Simulation summary

Crystal & System & Method & Remark & Bader net atomic charge on the reacting Rh atom, transition state [e] & Bader net atomic charge on the reacting Hf atom, transition state [e] & Bader net atomic charge on the reacting N atom, transition state [e] \\
\hline
bare Rh(111) & reaction Hf(NMe2)4 → Hf(NMe2)3* + NMe2* (dissociative adsorption), 0.99 nm² cell & r²SCAN+rVV10 & crowded by its periodic images; r2SCAN+rVV10's magnetism here may be an artefact & -0.18 & 2.25 & -1.07 \\